{"compound": "decomposition of CH3OH* to CH2OH* + H* on the (110) surface of molybdenum precovered with ethylbenzene at 1.7 molecules per square nanometer", "system": "1.75 nm² cell, PhEt: ethylbenzene", "method": "optB88-vdW//rev-vdW-DF2", "remark": "not checked against measurements; the search may have missed a lower arrangement of the layer", "reaction energy with each species adsorbed separately [eV]": -0.55}
{"compound": "Si(100)-(2×1), with one Cl on each dimer atom", "system": "etch step (*Si)2(*SiCl)Si• + CH3Cl(g) → (*Si)2(*SiCl)SiCl + CH3(g) (the dangling bond taking Cl from CH3Cl), 1.18 nm² cell", "method": "RPBE//r2SCAN+rVV10", "remark": "r2SCAN+rVV10 missed its lab check on barriers; semilocal DFT tends to lower or remove radicals' barriers", "intrinsic activation energy (relative to the adsorbed reactant) [eV]": 0.34, "ETS relative to the separated reactants [eV]": 0.43, "ETS − E_products(ads) [eV]": 0.51, "max_(i<j) (Ej − Ei) along the reaction path, including desorption [eV]": 0.43}